Calculated properties

formula, case, functional, remark, result
a-InGaO (In:Ga = 1:1), "O atom (bonded to 2 In and 1 Ga; 3.96 Å from the defect) at an O vacancy (charge 0; the missing O was bonded to 3 Ga; nearest metals Ga at 1.5 Å, Ga at 1.6 Å, Ga at 2.4 Å, In at 3.4 Å and Ga at 3.4 Å)", r2SCAN, such values missed their lab check; a learned potential made the glass, ¹⁷O NMR quadrupolar coupling parameter C_Q 4.00 MHz; quadrupolar asymmetry parameter η_Q 0.36
amorphous In-Zn oxide (In:Zn = 1:2), "O atom (bonded to 1 In and 4 Zn; 3.49 Å from the defect) at interstitial H (charge +1; as a hydroxyl; nearest metals Zn at 2.3 Å, Zn at 2.4 Å, Zn at 2.6 Å, Zn at 2.6 Å and Zn at 2.6 Å)", HSE06 on r2SCAN geometries, such values missed their lab check; a learned potential made the glass, ¹⁷O NMR quadrupolar coupling parameter C_Q -1.50 MHz
"amorphous multicomponent oxide with In, Ga and Zn cations in a mole ratio of 1:4:1", "O atom (bonded to 3 Ga; 2.95 Å from the defect) at an O vacancy with one H 2.6 Å away (charge -1; as H on metal; the missing O was bonded to 1 In and 2 Ga; the metals nearest to the vacant site are Ga at 1.4 Å, In at 1.9 Å, Ga at 2.1 Å, Zn at 3.1 Å and Ga at 3.4 Å)", r2SCAN, "such values missed their lab check; a learned potential made the glass; metals trap two of the electrons, and in HSE06 such forms are almost never as stable as charge +1", ¹⁷O NMR quadrupolar coupling parameter C_Q 6.15 MHz; quadrupolar asymmetry parameter η_Q 0.28
amorphous In-Zn oxide (In:Zn = 2:1), "O atom (bonded to 3 In and 1 Zn at 2.05 to 2.34 Å), defect-free, quenched sample 8", r2SCAN with semicore states, such values missed their lab check; a learned potential made the glass, ¹⁷O NMR quadrupolar coupling parameter C_Q -3.50 MHz
"amorphous multicomponent oxide with In, Ga and Zn cations in a mole ratio of 2:1:3", "O atom (bonded to 1 In, 1 Ga and 2 Zn; 3.61 Å from the defect) at interstitial H (charge -1; as H on metal; nearest metals In at 1.8 Å, Zn at 2.4 Å, Zn at 2.5 Å, In at 2.8 Å and Zn at 3.0 Å)", r2SCAN, such values missed their lab check; a learned potential made the glass; usually not the lowest form at this charge, ¹⁷O NMR quadrupolar coupling parameter C_Q -2.83 MHz; quadrupolar asymmetry parameter η_Q 0.31
"amorphous multicomponent oxide with In, Ga and Zn cations in a mole ratio of 2:3:1", "O atom (bonded to 3 In; 3.71 Å from the defect) at an O vacancy holding one H (charge +1; as H on metal; the missing O was bonded to 2 In and 1 Ga; nearest metals Ga at 1.9 Å, In at 1.9 Å, In at 2.5 Å, Ga at 2.9 Å and Zn at 3.0 Å)", r2SCAN, such values missed their lab check; a learned potential made the glass, ¹⁷O NMR quadrupolar coupling parameter C_Q 6.12 MHz; quadrupolar asymmetry parameter η_Q 0.25
a-InZnO (In:Zn = 1:3), "O atom (bonded to 4 Zn; 2.14 Å from the defect) at interstitial H (charge -1; as H on metal; nearest metals Zn at 1.5 Å, Zn at 1.8 Å, Zn at 2.1 Å, Zn at 2.7 Å and Zn at 3.1 Å)", HSE06 on r2SCAN geometries, such values missed their lab check; a learned potential made the glass; usually not the lowest form at this charge, ¹⁷O NMR quadrupolar coupling parameter C_Q -1.89 MHz
a-GaZnO (Ga:Zn = 5:1), "O atom (bonded to 3 Ga; 3.09 Å from the defect) at an O vacancy (charge +2; the missing O was bonded to 3 Ga and 1 Zn; nearest metals Ga at 1.9 Å, Ga at 2.3 Å, Zn at 2.5 Å, Ga at 2.8 Å and Ga at 3.0 Å)", r2SCAN, such values missed their lab check; a learned potential made the glass; includes a lasting rearrangement of the glass, ¹⁷O NMR quadrupolar coupling parameter C_Q 6.58 MHz; quadrupolar asymmetry parameter η_Q 0.37
a-GaZnO (Ga:Zn = 1:2), "O atom (bonded to 1 Ga and 2 Zn; 3.10 Å from the defect) at interstitial H (charge -1; as H on metal; nearest metals Zn at 1.6 Å, Zn at 1.7 Å, Ga at 2.5 Å, Zn at 2.9 Å and Zn at 2.9 Å)", r2SCAN, such values missed their lab check; a learned potential made the glass; usually not the lowest form at this charge; includes a lasting rearrangement of the glass, ¹⁷O NMR quadrupolar coupling parameter C_Q 5.35 MHz; quadrupolar asymmetry parameter η_Q 0.88
a-InGaO (In:Ga = 3:1), "O atom (bonded to 2 In and 2 Ga; 3.18 Å from the defect) at interstitial H (charge +1; as a hydroxyl; nearest metals Ga at 2.4 Å, In at 2.6 Å, In at 2.7 Å, In at 3.4 Å and In at 3.6 Å)", HSE06 on r2SCAN geometries, such values missed their lab check; a learned potential made the glass, ¹⁷O NMR quadrupolar coupling parameter C_Q -3.48 MHz
a-GaZnO (Ga:Zn = 1:5), "O atom (bonded to 4 Zn; 3.04 Å from the defect) at interstitial H (charge -1; as H on metal; nearest metals Zn at 1.7 Å, Zn at 1.7 Å, Zn at 2.2 Å, Zn at 2.8 Å and Zn at 3.4 Å)", LAK on r2SCAN geometries, such values missed their lab check; a learned potential made the glass; usually not the lowest form at this charge, ¹⁷O NMR quadrupolar coupling parameter C_Q 2.08 MHz
a-InZnO (In:Zn = 5:1), "O atom (bonded to 3 In and 1 Zn; 2.61 Å from the defect) at an O vacancy with one H 4.1 Å away (charge +1; as H on metal; the missing O was bonded to 4 In; the metals nearest to the vacant site are In at 2.2 Å, In at 2.3 Å, In at 2.5 Å, In at 2.7 Å and Zn at 2.9 Å)", LAK on r2SCAN geometries, such values missed their lab check; a learned potential made the glass, ¹⁷O NMR quadrupolar coupling parameter C_Q -1.30 MHz
a-InGaO (In:Ga = 1:5), "O atom (bonded to 3 Ga at 1.81 to 2.00 Å), melt-quench model no. 7, without defects", LAK on r2SCAN geometries, such values missed their lab check; a learned potential made the glass, ¹⁷O NMR quadrupolar coupling parameter C_Q 4.78 MHz
"amorphous multicomponent oxide with In, Ga and Zn cations in a mole ratio of 1:3:6", "O atom (bonded to 2 In and 2 Zn at 1.98 to 2.33 Å), melt-quench model no. 5, without defects", LAK on r2SCAN geometries, such values missed their lab check; a learned potential made the glass, ¹⁷O NMR quadrupolar coupling parameter C_Q 3.61 MHz
a-InGaO (In:Ga = 1:2), "O atom (bonded to 3 Ga; 3.76 Å from the defect) at interstitial H (charge -1; as H on metal; nearest metals In at 1.8 Å, In at 2.0 Å, Ga at 2.7 Å, Ga at 2.9 Å and Ga at 3.0 Å)", r2SCAN, such values missed their lab check; a learned potential made the glass; usually not the lowest form at this charge, ¹⁷O NMR quadrupolar coupling parameter C_Q 5.62 MHz; quadrupolar asymmetry parameter η_Q 0.45
glassy In2O3, "O atom (bonded to 3 In at 2.10 to 2.23 Å), melt-quench model no. 7, without defects", r2SCAN with semicore states, such values missed their lab check; a learned potential made the glass, ¹⁷O NMR quadrupolar coupling parameter C_Q 5.11 MHz
"amorphous multicomponent oxide with In, Ga and Zn cations in a mole ratio of 5:1:6", "O atom (bonded to 3 In and 1 Zn; 2.90 Å from the defect) at interstitial H (charge -1; as a hydroxyl; nearest metals Zn at 2.3 Å, Zn at 2.6 Å, In at 2.7 Å, In at 2.9 Å and In at 2.9 Å)", r2SCAN, "such values missed their lab check; a learned potential made the glass; it may ionize in a larger cell; metals trap two of the electrons, and in HSE06 such forms are almost never as stable as charge +1; includes a lasting rearrangement of the glass", ¹⁷O NMR quadrupolar coupling parameter C_Q 3.41 MHz; quadrupolar asymmetry parameter η_Q 0.30
a-GaZnO (Ga:Zn = 2:1), "O atom (bonded to 1 Ga and 2 Zn; 3.81 Å from the defect) at an O vacancy (charge 0; the missing O was bonded to 2 Ga and 2 Zn; nearest metals Ga at 1.6 Å, Ga at 1.8 Å, Zn at 2.5 Å, Zn at 2.6 Å and Zn at 2.8 Å)", LAK on r2SCAN geometries, such values missed their lab check; a learned potential made the glass, ¹⁷O NMR quadrupolar coupling parameter C_Q 5.12 MHz
a-GaZnO (Ga:Zn = 1:1), "O atom (bonded to 2 Ga and 1 Zn; 2.58 Å from the defect) at an O vacancy holding two H (charge 0; as two H on metals; the missing O was bonded to 2 Ga and 1 Zn; nearest metals Ga at 1.7 Å, Ga at 2.0 Å, Zn at 2.4 Å, Zn at 3.0 Å and Zn at 3.3 Å)", LAK on r2SCAN geometries, such values missed their lab check; a learned potential made the glass, ¹⁷O NMR quadrupolar coupling parameter C_Q 4.04 MHz
glassy Ga2O3, "O atom (bonded to 3 Ga; 2.92 Å from the defect) at an O vacancy holding two H (charge 0; as two H on metals; the missing O was bonded to 3 Ga; nearest metals Ga at 1.7 Å, Ga at 2.1 Å, Ga at 2.9 Å, Ga at 3.2 Å and Ga at 3.5 Å)", LAK on r2SCAN geometries, such values missed their lab check; a learned potential made the glass, ¹⁷O NMR quadrupolar coupling parameter C_Q 5.30 MHz
amorphous In-Zn oxide (In:Zn = 1:1), "O atom (bonded to 3 In; to 3 In and 1 Zn without the defect; 2.71 Å from the defect) at interstitial H (charge +1; as a hydroxyl; nearest metals Zn at 2.5 Å, Zn at 2.5 Å, In at 2.7 Å, In at 3.0 Å and In at 3.0 Å)", HSE06 on r2SCAN geometries, such values missed their lab check; a learned potential made the glass, ¹⁷O NMR quadrupolar coupling parameter C_Q 5.42 MHz
a-InGaO (In:Ga = 2:1), "O atom (bonded to 1 In and 2 Ga; 3.32 Å from the defect) at interstitial H (charge -1; as a hydroxyl; nearest metals In at 2.4 Å, In at 2.5 Å, In at 2.5 Å, In at 2.9 Å and Ga at 3.2 Å)", LAK on r2SCAN geometries, "such values missed their lab check; a learned potential made the glass; it may ionize in a larger cell; metals trap two of the electrons, and in HSE06 such forms are almost never as stable as charge +1; includes a lasting rearrangement of the glass", ¹⁷O NMR quadrupolar coupling parameter C_Q 5.18 MHz
amorphous In-Ga-Zn oxide (In:Ga:Zn = 1:3:2), "O atom (bonded to 2 Ga and 2 Zn; 3.63 Å from the defect) at interstitial H (charge +1; as a hydroxyl; nearest metals Ga at 2.5 Å, Ga at 2.5 Å, Ga at 3.3 Å, Zn at 3.4 Å and Ga at 3.5 Å)", r2SCAN, such values missed their lab check; a learned potential made the glass, ¹⁷O NMR quadrupolar coupling parameter C_Q 2.90 MHz; quadrupolar asymmetry parameter η_Q 0.74
a-InZnO (In:Zn = 1:5), "O atom (bonded to 2 In and 2 Zn at 1.90 to 2.24 Å), melt-quench model no. 5, without defects", r2SCAN with semicore states, such values missed their lab check; a learned potential made the glass, ¹⁷O NMR quadrupolar coupling parameter C_Q 2.65 MHz
"amorphous multicomponent oxide with In, Ga and Zn cations in a mole ratio of 3:1:1", "O atom (bonded to 3 In and 1 Zn; 2.40 Å from the defect) at an O vacancy (charge +2; the missing O was bonded to 4 In; nearest metals In at 2.2 Å, In at 2.6 Å, In at 2.7 Å, In at 3.1 Å and In at 3.6 Å)", LAK on r2SCAN geometries, such values missed their lab check; a learned potential made the glass, ¹⁷O NMR quadrupolar coupling parameter C_Q 3.27 MHz
"amorphous multicomponent oxide with In, Ga and Zn cations in a mole ratio of 1:2:1", "O atom (neighbours Ga at 1.81 Å (which has 4 O), In at 2.07 Å (4 O), In at 2.42 Å (6 O); 2.03 Å from the defect) at an O vacancy (charge +2; the missing O was bonded to 1 In and 2 Ga; nearest metals Ga at 2.0 Å, In at 2.4 Å, Ga at 3.0 Å, Ga at 3.1 Å and Ga at 3.2 Å)", HSE06 on r2SCAN geometries, such values missed their lab check; a learned potential made the glass, ¹⁷O NMR quadrupolar coupling parameter C_Q 6.38 MHz; quadrupolar asymmetry parameter η_Q 0.38
"amorphous multicomponent oxide with In, Ga and Zn cations in a mole ratio of 4:1:1", "O atom (bonded to 4 In; 3.17 Å from the defect) at interstitial H (charge +1; as a hydroxyl; nearest metals Zn at 2.5 Å, In at 2.6 Å, In at 2.6 Å, In at 3.3 Å and Zn at 3.4 Å)", HSE06 on r2SCAN geometries, such values missed their lab check; a learned potential made the glass, ¹⁷O NMR quadrupolar coupling parameter C_Q -1.60 MHz
a-InGaZnO4 obtained at a quenching rate of 3 K ps⁻¹, "O atom (bonded to 1 In, 1 Ga and 1 Zn; 3.27 Å from the defect) at an O vacancy holding one H (charge +1; as H on metal; the missing O was bonded to 1 In, 1 Ga and 1 Zn; nearest metals Zn at 1.8 Å, In at 2.0 Å, Ga at 2.5 Å, Ga at 3.3 Å and In at 3.7 Å)", HSE06 on r2SCAN geometries, such values missed their lab check; a learned potential made the glass, ¹⁷O NMR quadrupolar coupling parameter C_Q 5.47 MHz
amorphous In-Ga-Zn oxide (In:Ga:Zn = 3:2:1), "O atom (bonded to 2 In and 1 Ga; 3.86 Å from the defect) at interstitial H (charge -1; as H on metal; nearest metals Zn at 1.7 Å, In at 2.0 Å, Ga at 3.0 Å, In at 3.3 Å and Zn at 3.4 Å)", r2SCAN, such values missed their lab check; a learned potential made the glass; usually not the lowest form at this charge; includes a lasting rearrangement of the glass, ¹⁷O NMR quadrupolar coupling parameter C_Q 4.79 MHz; quadrupolar asymmetry parameter η_Q 0.58
amorphous In-Ga-Zn oxide (In:Ga:Zn = 1:1:2), "O atom (bonded to 1 Ga and 3 Zn; 2.55 Å from the defect) at an O vacancy with one H 2.1 Å away (charge -1; as H on metal; the missing O was bonded to 1 Ga and 3 Zn; the metals nearest to the vacant site are Ga at 1.5 Å, Zn at 1.7 Å, Zn at 1.8 Å, Zn at 2.0 Å and Zn at 3.3 Å)", r2SCAN, "such values missed their lab check; a learned potential made the glass; it may ionize in a larger cell; metals trap two of the electrons, and in HSE06 such forms are almost never as stable as charge +1", ¹⁷O NMR quadrupolar coupling parameter C_Q -2.82 MHz; quadrupolar asymmetry parameter η_Q 0.63